Q: What does r²SCAN give for Ge on Zr's site next to Si on Zr's site in monoclinic ZrO2 (P21/c) (charge 0)?
A: The q_Bader(O) for one atom 1.4 Å from the defect center is -1.51 e, the q_Bader(O) for one atom 1.9 Å from the defect center is -1.30 e, the q_Bader(O) for one atom 2.0 Å from the defect center is -1.48 e, the q_Bader(O) for one atom 2.3 Å from the defect center is -1.30 e, the q_Bader(O) for one atom 2.6 Å from the defect center is -1.32 e and the O QTAIM charge (single atom, 2.9 Å from the defect centre, lower-valued of 2 site types there) is -1.51 e.

Task: estimate the r²SCAN on r²SCAN+rVV10 geometries result for an O atom (bonded to C and Al, and to Mg of the surface) of intact adsorbed AlMe2(OiPr) on clean MgO(100) (adsorption density 0.71 nm⁻²).
Answer: Bader charge on O in the ground state -1.42 e, Bader charge of O with the core hole (hole charge included) -0.81 e and adsorbate's uptake of Bader electrons in response to core ionisation (overstates the charge transfer) 0.11

Task: estimate the r²SCAN on r²SCAN+rVV10 geometries result for a surface O atom (bonded to Si, and to N of the adsorbate; 0.1 Å above the adsorbate-free surface's top heavy atom) beside reacted atomic N (turned into NH (with H from the slab, on O)) on α-cristobalite SiO2(101) with 4.9 single silanols per nm² (coverage 0.61 per nm²) (remark: other products may be lower).
Answer: Bader charge on O in the ground state -0.94 e, Bader charge of O with the core hole (hole charge included) -0.54 e, local spin moment ms(O) in the ground state 0.16 Bohr magnetons and local spin moment ms(O) with the core hole present 0.05 Bohr magnetons

Q: What does r²SCAN give for P substituting for Ge adjacent to a vacant Ge site in alpha-quartz germania (q = -1)?
A: The q_Bader(O) for one atom 1.3 Å from the defect center is -0.57 e, the q_Bader(O) for one atom 1.6 Å from the defect center is -1.48 e, the q_Bader(O) for one atom 2.3 Å from the defect center is -0.62 e, the q_Bader(O) for one atom 2.7 Å from the defect center is -1.23 e, the q_Bader(Ge) for one atom 2.9 Å from the defect center is 2.49 e and the q_Bader(O) for one atom 3.1 Å from the defect center is -1.26 e.

Q: What does r²SCAN give for Al substituting for Hf adjacent to F substituting for O in HZO (HfZrO4) (Pc) (polar orthorhombic, layer-by-layer Hf/Zr ordering on (001), defect charge -2, O site (nearest neighbors: 2 Hf at 2.04–2.13 Å, 1 Zr at 2.17 Å))?
A: The q_Bader(O) for one atom 2.1 Å from the defect center is -1.40 e, the q_Bader(O) for one atom 2.2 Å from the defect center is -1.41 e, the q_Bader(O) for one atom 2.3 Å from the defect center is -1.42 e, the q_Bader(O) for one atom 2.5 Å from the defect center is -1.43 e, the q_Bader(O) for one atom 2.7 Å from the defect center is -1.28 e and the O QTAIM charge (single atom, 2.9 Å from the defect centre, lower-valued of 2 site types there) is -1.41 e.

Task: estimate the r²SCAN result for S substituting for O adjacent to Y substituting for Hf in monoclinic hafnia (P2_1/c) (charge state +1, at the O site coordinated by 3 Hf at 2.04–2.14 Å).
Answer: O QTAIM charge (single atom, 3.7 Å from the defect centre, higher-valued of 2 site types there) -1.29 e, q_Bader(Hf) for one atom 3.7 Å from the defect center 2.66 e, q_Bader(Hf) for one atom 4.0 Å from the defect center 2.65 e, q_Bader(O) for one atom 4.6 Å from the defect center -1.35 e, q_Bader(O) for one atom 4.7 Å from the defect center -1.33 e and q_Bader(O) for one atom 5.5 Å from the defect center -1.34 e

Q: What does r²SCAN give for Ca on Ga's site next to a vacancy of O in β-Ga2O3 (C2/m) (charge +1, on the Ga site with 4 O at 1.84 to 1.87 Å, the O site with 3 Ga at 1.84 to 1.94 Å and the Ga site with 6 O at 1.94 to 2.07 Å)?
A: The q_Bader(O) for one atom 4.4 Å from the defect center is -1.31 e and the q_Bader(Ga) for one atom 4.6 Å from the defect center is 1.87 e.

Q: What does r²SCAN on r²SCAN+rVV10 geometries give for a surface O atom (bonded to H and La, and to Hf of the adsorbate; donating an H bond to O; 0.2 Å above the adsorbate-free surface's top heavy atom) beside the adsorbed product of the step O-Hf(C5H5)(NMe2)2* + H2O → O-Hf(C5H5)(NMe2)(OH)* + HNMe2 (earlier: HfCp(NMe2)3 binds at O-H and loses NMe2 as HNMe2) on hydroxylated (0001) surface of hexagonal La2O3 with 10.0 OH groups per nm² (adsorption density 0.83 nm⁻²) (remark: one of several forms of this termination; the surface is metastable, as it has a lower form; the product may have lower forms)?
A: The Bader charge on O in the ground state is -1.36 e.

Q: What does r²SCAN on r²SCAN+rVV10 geometries give for an O atom (in a molecule with no bond to the surface; bonded to C; one of 6 alike) of intact adsorbed dicobalt hexacarbonyl tert-butylacetylene on β-Si3N4(0001) with 6.0 NH2 and 6.0 NH per nm² (coverage 0.67 per nm²) (remark: less sure, as electrons probably drifted into a level that the hole pulls down)?
A: The Bader charge of O with the core hole (hole charge included) is -0.70 e and the adsorbate's uptake of Bader electrons in response to core ionisation (overstates the charge transfer) is 0.07.

Task: estimate the r²SCAN on r²SCAN+rVV10 geometries result for an O atom (in C4H10AlO; bonded to C and Al; accepting an H bond from O) of the adsorbed product of the step O-AlEt2* + H2O2 → O-AlEt(OEt)* + H2O (earlier: AlEt3 monomer binds at O-H and loses Et as C2H6) on (0001)-oriented α-Al2O3 with its surface hydroxylated to 15.3 bridging OH per nm² (adsorption density 0.73 nm⁻²) (remark: the product may have lower forms).
Answer: Bader charge on O in the ground state -1.37 e, Bader charge of O with the core hole (hole charge included) -0.78 e and adsorbate's uptake of Bader electrons in response to core ionisation (overstates the charge transfer) 0.12

Task: estimate the r²SCAN on r²SCAN+rVV10 geometries result for an O atom (in CHO2; bonded to C, and to In of the surface; one of 2 alike) of reacted HCOOH (split into CHO2 (on In) and H (on O)) on bixbyite In2O3 exposing an adsorbate-free (111) plane (adsorption density 0.56 nm⁻²) (remark: other products may be lower).
Answer: Bader charge on O in the ground state -1.27 e, Bader charge of O with the core hole (hole charge included) -0.73 e, adsorbate's uptake of Bader electrons in response to core ionisation (overstates the charge transfer) 0.20 and peak-to-peak variation of the initial-state oxygen 1s shift among like atoms 0.05 eV

Q: What does r²SCAN on r²SCAN+rVV10 geometries give for an O atom (bonded to S, and to Ru of the surface) of intact adsorbed SO2 on Ru(0001), with a quarter layer of O in hcp hollows (2×2) (coverage 0.99 per nm²)?
A: The Bader charge on O in the ground state is -1.15 e, the Bader charge of O with the core hole (hole charge included) is -0.75 e and the adsorbate's uptake of Bader electrons in response to core ionisation (overstates the charge transfer) is 0.75.